Calculated properties

HSE gives interstitial H near the interface of nitrided SiO2 on 4H-SiC(11-20) (1.5 Å inside a-SiO₂ from interface 2, coordinated by 1 N (q = +1) or 1 Si (q = -1)) (remark: one site in one model; shallow levels aren't counted; its depth differs with its charge) a stable charge with the Fermi level at the VBM of 4H-SiC of 1 e and a stable charge with the Fermi level at the CBM of 4H-SiC of -1 e.